Calculated properties

According to r2SCAN+rVV10, the (2-1-16) surface of Na2SnGeI3Br3 (R3) has a γ_surf of 0.2 J/m2. According to HSE06+D3, rhombohedral K-Li-Ba-Bi compound K2Li2BaBi2 (#166) has a net magnetization of 0.0 μB/atom.